Simulation summary

MEAM (force field) predicts that Fe2CoNi (P4/mmm) (-1.5% uniaxial strain along [100]) has an energy relative to the unstrained cell of 0.250 meV/atom and a uniaxial stress, positive in tension of -0.458 GPa.